Computed values

r2SCAN+rVV10 with HSE06 band edges gives In₂O₃ (110) (Ia3̄) covered by TaB₂ (101̄1) (P6/mmm) (remark: this method failed a lab check: a barrier's change between two metals on one substrate) an n-type Schottky barrier height of -0.51 eV and a p-type Schottky barrier height of 3.11 eV. r2SCAN+rVV10 with HSE06 band edges predicts that HfSe₂ monolayer supported on Td-WTe₂ (remark: this method failed a lab check: a barrier's change between two contacts, against spectra) has an n-type Schottky barrier height of 0.224 eV and a p-type Schottky barrier height of 0.913 eV. r2SCAN+rVV10 with HSE06 band edges gives InGaSb₂ (001) (P4̄m2) [zincblende (100)] covered by CuSe₂ (101) (Pnnm) (remark: this method failed a lab check: a barrier's change between two metals on one substrate) an n-type Schottky barrier height of 0.37 eV and a p-type Schottky barrier height of -0.26 eV. r2SCAN+rVV10 with HSE06 band edges gives AlInAs₂ (112) (P4̄m2) [zincblende (110)] covered by PtTe (0001) (R3̄m) (remark: this method failed a lab check: a barrier's change between two metals on one substrate) an n-type Schottky barrier height of 0.68 eV and a p-type Schottky barrier height of 0.72 eV. r2SCAN with HSE06 band edges gives RhSn on top of 3C-SiC (110) (remark: this method failed its lab check) an n-type Schottky barrier height of 0.96 eV and a p-type Schottky barrier height of 1.26 eV. r2SCAN with HSE06 band edges predicts that PdH on top of 3C-SiC (001) (remark: this method failed its lab check) has an n-type Schottky barrier height of 0.83 eV and a p-type Schottky barrier height of 1.39 eV. r2SCAN with HSE06 band edges predicts that Y5Si3 on Si(001), with segregated La (remark: this method failed its lab check) has an n-type Schottky barrier height of 0.15 eV and a p-type Schottky barrier height of 0.96 eV. r2SCAN with HSE06 band edges gives TiC on GaAs(110) (remark: this method failed a lab check: a barrier's change between two contacts on one III–V crystal; this method failed a lab check: a barrier's change between two nitrides or other such compounds on Si or Ge) an n-type Schottky barrier height of 0.35 eV and a p-type Schottky barrier height of 0.88 eV.